{"formula": "Ge2Mn6Sn4Zr", "sg": "#191", "xc": "r2SCAN", "distance between the nearest manganese and germanium atoms [angstrom]": 2.55, "distance between the nearest manganese and tin atoms [angstrom]": 2.85, "distance between the nearest zirconium and tin atoms [angstrom]": 2.90}
{"formula": "Nb6PtSb", "sg": "Pm-3", "xc": "r2SCAN", "shortest Nb–Nb bond length [angstrom]": 2.57, "distance between the nearest niobium and platinum atoms [angstrom]": 2.91, "distance between the nearest niobium and antimony atoms [angstrom]": 2.93}
{"formula": "Li3S6V2Zr", "sg": "#12", "xc": "r2SCAN", "distance between the nearest vanadium and sulfur atoms [angstrom]": 2.44, "distance between the nearest lithium and sulfur atoms [angstrom]": 2.54, "distance between the nearest zirconium and sulfur atoms [angstrom]": 2.54}
{"formula": "B4Ir4RhY2", "sg": "#69", "xc": "r2SCAN", "distance between the nearest iridium and boron atoms [angstrom]": 2.12, "distance between the nearest rhodium and boron atoms [angstrom]": 2.14, "distance between the nearest yttrium and boron atoms [angstrom]": 2.99}
{"formula": "Ag6AuIn", "sg": "#123", "xc": "r2SCAN", "shortest Ag–Ag bond length [angstrom]": 2.90, "distance between the nearest silver and gold atoms [angstrom]": 2.90, "distance between the nearest silver and indium atoms [angstrom]": 2.94}
{"formula": "Ga2YZn4", "sg": "#65", "xc": "r2SCAN", "shortest Ga–Ga bond length [angstrom]": 2.43, "distance between the nearest zinc and gallium atoms [angstrom]": 2.51, "distance between the nearest yttrium and gallium atoms [angstrom]": 3.10}
{"formula": "O3PRb2", "sg": "#12", "xc": "r2SCAN", "distance between the nearest phosphorus and oxygen atoms [angstrom]": 1.54, "distance between the nearest rubidium and oxygen atoms [angstrom]": 2.82}
{"formula": "Mg3AgIn12", "sg": "P4/mmm", "xc": "r2SCAN", "distance between the nearest silver and indium atoms [angstrom]": 3.19, "shortest In–In bond length [angstrom]": 3.19, "distance between the nearest magnesium and indium atoms [angstrom]": 3.24}
{"formula": "Br5CuKSr", "sg": "#15", "xc": "r2SCAN+U+rVV10", "distance between the nearest copper and bromine atoms [angstrom]": 2.39, "distance between the nearest strontium and bromine atoms [angstrom]": 2.93, "distance between the nearest potassium and bromine atoms [angstrom]": 3.17}
{"formula": "C14H26N2O10", "sg": "#1", "xc": "r2SCAN+rVV10", "distance between the nearest hydrogen and oxygen atoms [angstrom]": 0.98, "distance between the nearest hydrogen and nitrogen atoms [angstrom]": 1.05, "distance between the nearest carbon and hydrogen atoms [angstrom]": 1.08, "distance between the nearest carbon and oxygen atoms [angstrom]": 1.22}
{"formula": "Cu8MgZn2", "sg": "#71", "xc": "r2SCAN", "shortest Cu–Cu bond length [angstrom]": 2.48, "distance between the nearest copper and zinc atoms [angstrom]": 2.52, "distance between the nearest magnesium and copper atoms [angstrom]": 2.69}
{"formula": "BiGa3La2Pt4", "sg": "#115", "xc": "r2SCAN", "distance between the nearest platinum and gallium atoms [angstrom]": 2.46, "distance between the nearest platinum and bismuth atoms [angstrom]": 2.73, "distance between the nearest lanthanum and platinum atoms [angstrom]": 3.35}
{"formula": "GaLaN", "sg": "#63", "xc": "r2SCAN", "distance between the nearest gallium and nitrogen atoms [angstrom]": 1.92, "distance between the nearest lanthanum and nitrogen atoms [angstrom]": 2.39}
{"formula": "PSi2V5", "sg": "#140", "xc": "r2SCAN", "shortest Si–Si bond length [angstrom]": 2.30, "distance between the nearest vanadium and silicon atoms [angstrom]": 2.38, "distance between the nearest vanadium and phosphorus atoms [angstrom]": 2.51}
{"formula": "CeNi2B2C", "sg": "I4/mmm", "xc": "r2SCAN", "distance between the nearest boron and carbon atoms [angstrom]": 1.50, "distance between the nearest nickel and boron atoms [angstrom]": 2.09, "distance between the nearest cerium and carbon atoms [angstrom]": 2.57}
{"formula": "Au4Cu3Pd", "sg": "#123", "xc": "r2SCAN", "distance between the nearest copper and gold atoms [angstrom]": 2.66, "distance between the nearest palladium and gold atoms [angstrom]": 2.82}
{"formula": "GeOPuSe2", "sg": "#11", "xc": "r2SCAN", "distance between the nearest plutonium and oxygen atoms [angstrom]": 2.31, "distance between the nearest germanium and selenium atoms [angstrom]": 2.60}
{"formula": "Ta4RuRh5", "sg": "P-1", "xc": "r2SCAN", "distance between the nearest tantalum and ruthenium atoms [angstrom]": 2.60, "distance between the nearest tantalum and rhodium atoms [angstrom]": 2.63}
{"formula": "Ac2CdO6Ru", "sg": "#14", "xc": "r2SCAN", "distance between the nearest ruthenium and oxygen atoms [angstrom]": 1.98, "distance between the nearest cadmium and oxygen atoms [angstrom]": 2.25, "distance between the nearest actinium and oxygen atoms [angstrom]": 2.49}
{"formula": "Cd4SiSe6", "sg": "Cc", "xc": "r2SCAN+rVV10", "distance between the nearest silicon and selenium atoms [angstrom]": 2.25, "distance between the nearest cadmium and selenium atoms [angstrom]": 2.64}
{"formula": "BeK2P2Rb2", "sg": "#166", "xc": "r2SCAN+rVV10", "distance between the nearest beryllium and phosphorus atoms [angstrom]": 1.98, "distance between the nearest potassium and phosphorus atoms [angstrom]": 3.36, "distance between the nearest rubidium and phosphorus atoms [angstrom]": 3.43}
{"formula": "Al3Ho", "sg": "#166", "xc": "r2SCAN", "shortest Al–Al bond length [angstrom]": 2.71, "distance between the nearest holmium and aluminum atoms [angstrom]": 3.00}
{"formula": "Co9Ge4B2", "sg": "I-42m", "xc": "r2SCAN", "distance between the nearest cobalt and boron atoms [angstrom]": 2.12, "distance between the nearest cobalt and germanium atoms [angstrom]": 2.28}
{"formula": "Ni2PtTa", "sg": "#119", "xc": "r2SCAN", "distance between the nearest nickel and platinum atoms [angstrom]": 2.62, "distance between the nearest tantalum and nickel atoms [angstrom]": 2.62}
{"formula": "RuTaV", "sg": "#107", "xc": "r2SCAN", "distance between the nearest vanadium and ruthenium atoms [angstrom]": 2.65, "distance between the nearest tantalum and vanadium atoms [angstrom]": 2.70}
{"formula": "AsNiP", "sg": "#198", "xc": "r2SCAN", "distance between the nearest nickel and phosphorus atoms [angstrom]": 2.28, "distance between the nearest arsenic and phosphorus atoms [angstrom]": 2.31}
{"formula": "Pt4Y", "sg": "#74", "xc": "r2SCAN", "shortest Pt–Pt bond length [angstrom]": 2.64, "distance between the nearest yttrium and platinum atoms [angstrom]": 2.88}
{"formula": "AgBaPdSr", "sg": "#38", "xc": "r2SCAN", "distance between the nearest palladium and silver atoms [angstrom]": 2.87, "distance between the nearest strontium and silver atoms [angstrom]": 3.25, "distance between the nearest barium and palladium atoms [angstrom]": 3.37}
{"formula": "Br2Cl4Rb2Te", "sg": "#87", "xc": "r2SCAN+rVV10", "distance between the nearest tellurium and chlorine atoms [angstrom]": 2.55, "distance between the nearest tellurium and bromine atoms [angstrom]": 2.71, "distance between the nearest rubidium and chlorine atoms [angstrom]": 3.44}
{"formula": "Ge4Ir2Sr3", "sg": "#12", "xc": "r2SCAN", "distance between the nearest iridium and germanium atoms [angstrom]": 2.37, "distance between the nearest strontium and germanium atoms [angstrom]": 3.33, "distance between the nearest strontium and iridium atoms [angstrom]": 3.37}
{"formula": "F6FeLi2Mg", "sg": "#1", "xc": "r2SCAN+U", "distance between the nearest lithium and fluorine atoms [angstrom]": 1.89, "distance between the nearest magnesium and fluorine atoms [angstrom]": 1.96, "distance between the nearest iron and fluorine atoms [angstrom]": 1.99}
{"formula": "colusite Cu13Ge3S16W", "xc": "r2SCAN", "distance between the nearest copper and sulfur atoms [angstrom]": 2.25, "distance between the nearest germanium and sulfur atoms [angstrom]": 2.25, "distance between the nearest tungsten and sulfur atoms [angstrom]": 2.26}